Task: estimate the DFT (r2SCAN) result for the neutral point defect v_Ca in CaPtAs (space group I4₁md, tetragonal).
Answer: net magnetic moment of the vacancy supercell relative to the pristine supercell 0.00 μ_B

Q: What does DFT (r2SCAN) give for the neutral point defect v_O in Na₂TiTeO₆ (space group R3, rhombohedral)?
A: The net magnetic moment of the vacancy supercell relative to the pristine supercell is 0.00 μ_B.

Q: What does DFT (r2SCAN) give for the neutral point defect v_O in Ag₄Ru₄O₁₃ (space group F4̄3m, cubic)?
A: The net magnetic moment of the vacancy supercell relative to the pristine supercell is 2.01 μ_B.

Q: What does r2SCAN+rVV10 give for the neutral point defect v_N in In₂AlN₃ (space group I4̄m2, tetragonal)?
A: The net magnetic moment of the vacancy supercell relative to the pristine supercell is 0.00 μ_B.